Simulation summary

the gas-phase dissociative ionization e⁻ + SiEtF2 → SiEtF⁺ + F + 2 e⁻ by CCSD(T)//ωB97X-D3(BJ) (remark: not checked against measurements) → Eth (thermochemical, 0 K) 13.79 eV
the gas-phase dissociative ionization e⁻ + RhMe(CO)3 → Rh(CO)3⁺ + CH3 + 2 e⁻ by PBE0-D3(BJ)//ωB97X-D3(BJ) (remark: not checked against measurements) → Eth (thermochemical, 0 K) 9.83 eV
gas-phase dissociative electron attachment e⁻ + SnCl2(NEt2) → SnCl2⁻ + NEt2 by B2GP-PLYP-D3(BJ)//ωB97X-D3(BJ) (remark: not checked against measurements) → Eth (thermochemical, 0 K) -0.48 eV
dissociative electron attachment to gas-phase SiF3 yielding F⁻ and SiF2 by CCSD(T)//ωB97X-D3(BJ) (remark: not checked against measurements) → Eth (thermochemical, 0 K) 1.16 eV
gas-phase dissociative ionization e⁻ + GeF4(py) → GeF3(py) + F⁺ + 2 e⁻, py: pyridine by PBE0-D3(BJ)//ωB97X-D3(BJ) (remark: not checked against measurements) → Eth (thermochemical, 0 K) 22.62 eV
CF3⁺ + Ge + 2e⁻ fragmentation channel of gas-phase Ge(CF3) under electron ionization by PBE0-D3(BJ)//ωB97X-D3(BJ) (remark: not checked against measurements; an atom's spin-orbit lowering may be too small) → Eth (thermochemical, 0 K) 11.56 eV
the gas-phase ion-pair formation e⁻ + MoCp(NH2)2 → MoCp(NH2)⁺ + NH2⁻ + e⁻ by r2SCAN-D4//ωB97X-D3(BJ) (remark: not checked against measurements; a ground state's spin is unsure) → Eth (thermochemical, 0 K) 8.52 eV
dissociative electron attachment to gas-phase CrBr3 yielding Br⁻ and CrBr2 by PBE0-D3(BJ)//ωB97X-D3(BJ) (remark: not checked against measurements) → Eth (thermochemical, 0 K) -0.95 eV
the gas-phase ion-pair formation e⁻ + SiF(NCO) → Si(NCO)⁺ + F⁻ + e⁻ by PBE0-D3(BJ)//ωB97X-D3(BJ) (remark: not checked against measurements) → Eth (thermochemical, 0 K) 9.95 eV
gas-phase dissociative electron attachment e⁻ + SiCl2(OEt) → SiCl2 + OEt⁻ by r2SCAN-D4//ωB97X-D3(BJ) (remark: not checked against measurements) → Eth (thermochemical, 0 K) 1.61 eV
Ge(OH)3⁺ formation from gas-phase GeF(OH)3 (e⁻ + GeF(OH)3 → Ge(OH)3⁺ + F + 2e⁻) by ωB97M-V//ωB97X-D3(BJ) (remark: not checked against measurements) → Eth (thermochemical, 0 K) 13.12 eV
gas-phase dissociative electron attachment e⁻ + c-C4H8 → C4H7⁻ (SMILES [CH]1CCC1) + H, parent molecule: cyclobutane by PBE0-D3(BJ)//ωB97X-D3(BJ) (remark: not checked against measurements) → Eth (thermochemical, 0 K) 4.28 eV